When orthorhombic ZrTi2GeO8 (Cmm2, orthorhombic) is calculated with PBEsol, the calculated E_g (direct) is 1.607 eV. When trigonal Li2UN2 (P-3m1, trigonal) is calculated with HSE06, the total magnetic moment per atom is 0.4 μB per atom. When an Ag atom occupying a Ni lattice site in trigonal Ni2Cu4Al9 (P-3m1, trigonal) (on 1 of 6 sublattice sites) is calculated with r2SCAN, the unit cell dimension a is 4.110 Å, the c-axis lattice parameter is 14.77 Å, the average distance from the dopant site to its 11 nearest neighbors is 2.650 Å and the lattice volume change on a per-atom basis is 1.611 %. We ran PBE0@PBE on a 2D slab of CdI2-type hafnium disulphide (N = 3 layers) and found that its E_vac − E_VBM is 7.3 eV. When the (10-10) surface of Pt2Pd7 (P-62m) (19.7 Å film) is calculated with HSE06 (remark: doubtful: it includes the strain energy of another functional's geometry), the surface formation energy is 1.4 J m-2. When tetragonal ScTiPd6 (P4/mmm, tetragonal) is calculated with MACE-MPA-0 (machine-learned potential), the V/N is 16 Å^3/atom. When a slab model of the (110) surface of RhPt2Ni2Al5 (~8 Å thick, indexed on the ordered crystal's axes, outermost Pt replaced by Co) is calculated with HSE06, the density of states within about 0.2 eV of the Fermi energy is 0.248 states/eV per atom, the near-E_F spin polarization is 7.21 % and the largest atomic spin magnetic moment is 1.716 μB. We ran PET-OMAD-S (machine-learned potential) on Ca6HfSe5S3 (Fmm2) and found that its V/N is 25 Å^3/atom. We ran r²SCAN+rVV10 on Ag4Ta3NbO12 (Im-3m) and found that its electron effective mass is 0.43 m_e. When tetragonal ordered Hg0.75Zn0.25Te (I-42m, tetragonal) is calculated with HSE06, the electron effective mass is 0.03 m_e. We ran PBEsol on a neutral Mg vacancy (site 1 of 2) in Mg4CdZnO6 (C2/m) (24-atom cell, from the pure elements) and found that its E_f is 7.9 eV. When tetragonal VPtGa(110) (I4mm, tetragonal) (3.9 Å thick film) is calculated with r2SCAN, the density of states within about 0.2 eV of the Fermi energy is 0.926 states/eV per atom. We ran HSE06 on tetragonal ordered In0.25Al0.75As (P-4m2, tetragonal) and found that its calculated max. energy gap near E_F is 1.762 eV and its calculated occupied-unoccupied gap is 1.762 eV. When a Ga atom occupying a Zn lattice site in LiNbO3-type zinc metagermanate (on 1 of 8 sublattice sites) is calculated with HSE06, the energy of substitution is 0.9 eV. When Bi substituting for Sc (15-fold site) in Sc5Si3 (P63/mcm) (1 in 20) is calculated with mTASK, the density of states within about 0.4 eV of the Fermi energy is 0.485 states/eV per atom. When tetragonal Nb2Co2In(101) (P4/mbm, tetragonal) (8.4 Å thick film) is calculated with MS-B86bl (remark: doubtful: it includes the strain energy of another functional's geometry), the surface formation energy is 2.2 J m-2. We ran PBEsol on cubic ordered V3As0.75P0.25 (Fm-3, cubic) and found that its V/N is 13 Å^3/atom. We ran HSE06 on the (11-20) surface of Zr2Se (P63/mmc) (5.2 Å film) and found that its density of states within about 0.2 eV of the Fermi energy is 0.847 states/eV per atom. When a neutral Y self-interstitial in rhombohedral SrY2Al9 (R-3m, rhombohedral) (relative to the pure elements, supercell of 48 atoms) is calculated with PET-OMat-S (machine-learned potential), the E_f is 2.5 eV. When hexagonal Sr2NiCuP2 (P-6m2, hexagonal) is calculated with rMS-RPBEl (remark: doubtful: it includes the strain energy of another functional's geometry), the ΔH_f is -0.8 eV per atom. We ran r2SCAN on monoclinic strontium magnesium pyrophosphate (C2, monoclinic) and found that its electron effective mass is 0.48 m_e. When ferroelectric orthorhombic hafnia(110) (7.2 Å thick film) is calculated with r2SCAN, the E_vac − E_VBM is 6.0 eV. When hexagonal FeAl6Si2 (P-62m, hexagonal) is calculated with r2SCAN, the density of states within about 0.4 eV of the Fermi energy is 0.347 states/eV per atom. When orthorhombic Sr3Bi2O(110) (Cmcm, orthorhombic) (11.3 Å thick film) is calculated with r2SCAN (remark: doubtful: the k-mesh, or the interpolation on it, may be too coarse), the density of states within about 0.2 eV of the Fermi energy is 0.138 states/eV per atom. When trigonal YTlGeBr6 (P312, trigonal) is calculated with r2SCAN, the harmonic average of the effective mass of holes over crystal directions is 1.759 m_e. When a slab model of the (100) surface of BaAu4As2 (~12 Å thick, indexed on the ordered crystal's axes, outermost Au replaced by Hg) is calculated with HSE06 (remark: doubtful), the density of states within about 0.2 eV of the Fermi energy is 0.331 states/eV per atom. We ran MS1 on tetragonal sodium gallate(110) (I-42d, tetragonal) (5.5 Å thick film) (remark: doubtful: it includes the strain energy of another functional's geometry) and found that its surface formation energy is 1.1 J m-2. When tetragonal NbWMo3(100) (I4mm, tetragonal) (7.9 Å thick film) is calculated with PET-MAD-S 1.6 (machine-learned potential), the surface formation energy is 3.4 J m-2. We ran r2SCAN on ScNbRuRh (F-43m) and found that its density of states within about 0.4 eV of the Fermi energy is 0.784 states/eV per atom. We ran PET-OMat-S (machine-learned potential) on tetragonal ScHfCoZn (P4mm, tetragonal) and found that its compression modulus is 99 GPa. When a neutral Ga-on-vanadium antisite in tetragonal VCuGa2 (P4/mmm, tetragonal) (periodic cell with 32 atoms) is calculated with LDA, the density of states within about 0.4 eV of the Fermi energy is 0.494 states/eV per atom. When La substituting for Ba in Ba2Cu6P3 (P-62m) (1 in 6) is calculated with LDA (remark: doubtful: it includes the strain energy of another functional's geometry), the energy of substitution is -0.7 eV.